Calculated properties

r2SCAN meta-GGA run on VTcGa (space group P4/mmm) finished: largest atom-resolved magnetic moment = 2.07 μ_B, magnetization = 0.00 T, spin polarization ratio at the Fermi energy (absolute value) = 0.00 %, min(E_non-FM) − EFM = -129 meV per magnetic atom
r2SCAN+U run on MnSiF6 (space group R-3) (remark: the magnetic order is undecided) finished: largest atom-resolved magnetic moment = 4.30 μ_B, magnetization = 0.00 T, min(E_non-FM) − EFM = 0.0 meV per magnetic atom